We ran MACE-MPA-0 (machine-learned potential) on Ca2P (space group No. 141) and found that its cell volume per atom is 34.4 Å^3/atom.